{"compound": "tetragonal Ni4Rh", "space_group": "I4/m", "system": "(101) surface, 9.0-Å-thick slab", "method": "r2SCAN", "electronic DOS in a window of about ±0.2 eV centered on the Fermi energy [states/eV per atom]": 1.095, "spin polarization near the Fermi level [%]": -74.26, "maximum atom-resolved spin moment [μB]": 1.008}
{"compound": "Mg8Bi", "space_group": "I4/mmm", "system": "(110) surface, 13.7 Å film", "method": "PBEsol", "electronic DOS in a window of about ±0.2 eV centered on the Fermi energy [states/eV per atom]": 0.511}
{"compound": "tetragonal PtTa5W4", "space_group": "P4/mmm", "method": "PBEsol", "electronic DOS in a window of about ±0.2 eV centered on the Fermi energy [states/eV per atom]": 0.699, "arithmetic mean of the Voigt and Reuss shear moduli [GPa]": 81.15, "polycrystalline Young's modulus (Hill) [GPa]": 220.8, "elastic stiffness coefficient c11 [GPa]": 378.7, "elastic stiffness coefficient c12 [GPa]": 222.0, "elastic stiffness coefficient c13 [GPa]": 190.3}
{"compound": "trigonal AlMoN2", "space_group": "P3m1", "system": "(11-20) surface, 9.0-Å-thick slab", "method": "r2SCAN+SOC", "electronic DOS in a window of about ±0.2 eV centered on the Fermi energy [states/eV per atom]": 0.294}
{"compound": "RhZnSb", "space_group": "F-43m", "system": "(110) surface, 12.8 Å film", "method": "HSE06", "electronic DOS in a window of about ±0.2 eV centered on the Fermi energy [states/eV per atom]": 0.416}
{"compound": "orthorhombic PtSr2Zn", "space_group": "Amm2", "system": "(010) surface, 8.9-Å-thick slab", "method": "PBEsol", "remark": "doubtful", "electronic DOS in a window of about ±0.2 eV centered on the Fermi energy [states/eV per atom]": 0.514}
{"compound": "orthorhombic CoMo3Ni2Si3", "space_group": "Imm2", "system": "(100) surface, 7.4-Å-thick slab", "method": "HSE06", "electronic DOS in a window of about ±0.2 eV centered on the Fermi energy [states/eV per atom]": 0.348}
{"compound": "hexagonal GaPdSc", "space_group": "P-62m", "system": "(10-10) surface, 18.9-Å-thick slab", "method": "PBEsol", "electronic DOS in a window of about ±0.2 eV centered on the Fermi energy [states/eV per atom]": 0.701}
{"compound": "orthorhombic Ga2MgZn6", "space_group": "Immm", "system": "(010) surface, 14.9-Å-thick slab", "method": "r2SCAN+D3(BJ)", "electronic DOS in a window of about ±0.2 eV centered on the Fermi energy [states/eV per atom]": 0.276}
{"compound": "triclinic AsGeSbSr2", "space_group": "P-1", "method": "r2SCAN", "electronic DOS in a window of about ±0.2 eV centered on the Fermi energy [states/eV per atom]": 0.116}
{"compound": "FeZn2", "space_group": "Cmcm", "system": "(110) surface, 10.2 Å film", "method": "r2SCAN", "electronic DOS in a window of about ±0.2 eV centered on the Fermi energy [states/eV per atom]": 0.471, "maximum atom-resolved spin moment [μB]": 2.836}
{"compound": "orthorhombic IrRh", "space_group": "Pmmn", "method": "MS0", "electronic DOS in a window of about ±0.2 eV centered on the Fermi energy [states/eV per atom]": 1.011}
{"compound": "cubic TaW", "space_group": "Fd-3m", "system": "(311) surface, 5.8-Å-thick slab", "method": "r2SCAN", "electronic DOS in a window of about ±0.2 eV centered on the Fermi energy [states/eV per atom]": 1.099}
{"compound": "tetragonal GeRu2SiY", "space_group": "I4mm", "method": "LDA", "electronic DOS in a window of about ±0.2 eV centered on the Fermi energy [states/eV per atom]": 0.522}
{"compound": "cubic NNi8", "space_group": "Fm-3m", "system": "(111) surface, 8.2-Å-thick slab", "method": "r2SCAN+rVV10", "electronic DOS in a window of about ±0.2 eV centered on the Fermi energy [states/eV per atom]": 1.148, "spin polarization near the Fermi level [%]": -61.28, "maximum atom-resolved spin moment [μB]": 0.981}
{"compound": "PtCu2", "system": "(001) film, about 11 Å thick, with Ni for the outermost Cu", "method": "HSEsol", "electronic DOS in a window of about ±0.2 eV centered on the Fermi energy [states/eV per atom]": 0.269, "spin polarization near the Fermi level [%]": -19.40, "maximum atom-resolved spin moment [μB]": 1.049}